Computed values

GGA-PBEsol predicts that TiW2 (space group P-3m1) has a DOS near E<sub>F</sub> (about ±0.2 eV) of 1.044 states/eV per atom, a mean Fermi velocity ⟨v<sub>F</sub>⟩ of 3.790 10⁵ m/s, an orientationally averaged unscreened plasma frequency of 6.078 eV, an in-plane Drude plasma frequency of 6.183 eV, a Drude plasma frequency for light polarized along c of 5.863 eV and a direction-averaged resistivity scaling figure of merit (ρ<sub>0λ</sub>) of 6.671 10⁻¹⁶ Ω m².
GGA-PBEsol predicts that TaNb<sub>2</sub>VC<sub>2</sub> (space group Cm) has a DOS near E<sub>F</sub> (about ±0.2 eV) of 0.384 states/eV per atom.
GGA-PBE predicts that AuAg<sub>2</sub>In (space group Fm-3m) (at 3 GPa) has a DOS near E<sub>F</sub> (about ±0.2 eV) of 0.271 states/eV per atom and a mean Fermi velocity ⟨v<sub>F</sub>⟩ of 13.18 10⁵ m/s.
r²SCAN gives TiNbRu<sub>2</sub> (space group P4/mmm) (-1.5% uniaxial strain along [110]) a DOS near E<sub>F</sub> (about ±0.2 eV) of 0.714 states/eV per atom, a mean Fermi velocity ⟨v<sub>F</sub>⟩ of 3.738 10⁵ m/s, an elastic strain energy of 2.726 meV atom⁻¹ and a uniaxial stress σ (positive in tension) of -3.572 GPa.